Simulation summary

bare a-InGaZnO4 surface, surface In atom (bonded to 3 O, and to F of the adsorbate; 0.7 Å below the adsorbate-free surface's top heavy atom) beside reacted NF3 (split into NO (with O from the slab, on O), F (on In and Zn) and 2 × F (on Ga)), θ = 0.86 nm⁻² by r2SCAN ΔSCF on r2SCAN+rVV10 geometries (remark: its lab check passed, but had no case like this; one small patch, and a learned potential made the glass; its calibration, in a metal, may not carry over; other products may be lower) -> In 3d5/2 XPS peak position on a binding-energy scale zeroed at the adsorbate-free surface's vacuum level and calibrated with one measured line 451.24 eV